| Crystal | Symmetry | System | Method | Remark | Lowest of the three principal elastic dipole components, charge +1, Fermi level pinned to the VBM (positive = lattice dilation) [eV] | P$_{2}$ (principal elastic dipole components ordered P$_{1}$ ≤ P$_{2}$ ≤ P$_{3}$, positive = expansive), q = +1, E$_{F}$ = E$_{VBM}$ [eV] | Maximum principal elastic dipole, charge +1, E$_{F}$ − E$_{VBM}$ = 0 (positive for expansion) [eV] |
|---|---|---|---|---|---|---|---|
| beta-Ga2O3 | C2/m | Sn on Ga's site next to a vacancy of O, in its lowest form at each charge | HSE06 | not checked against measurements | 0.2 | 1.4 | 6.0 |
| diamond cubic silicon | Fd$\bar{3}$m, #227 | substitutional chlorine atom, lowest-energy configuration for each charge state | DD-r²SCAN | the spin is unsure | 2.7 | 7.5 | 10.0 |